r2SCAN predicts that the (10-1) face of Y2PtSn (space group P2_1/m, no. 11) (top layer Sn, then Y) has an E_surf of 1.2 J/m2.

r2SCAN gives the (010) surface of thortveitite (Sc2Si2O7) (space group C2/m) (ending in Sc over 2 O) an E_surf of 1.5 J/m2.